Simulation summary

[r²SCAN ΔSCF on r²SCAN+rVV10 geometries] dehydrated amorphous SiO2 with strained, exposed Si sites and 1.4 free OH/nm², O atom (bonded to C, and to Si of the surface) of intact adsorbed acetone, coverage 0.69 × 10¹⁴ cm⁻² (remark: its lab check passed, but had no case like this; one small patch, and a learned potential made the glass; the surface is metastable, as it has a lower form; at best metastable, as a reacted form is lower): initial-state part of the O 1s shift (relative to the substrate's own line) = 2.36 eV
[r²SCAN ΔSCF on r²SCAN+rVV10 geometries] clean TiN(100), O atom (bonded to S) of intact adsorbed MeSO3H, coverage 0.86 × 10¹⁴ cm⁻² (remark: not checked against measurements; at best metastable, as a reacted form is lower): initial-state part of the O 1s shift (relative to O bonded to S in gaseous MeSO3H, after adding the adsorbate-free surface's work function) = 0.84 eV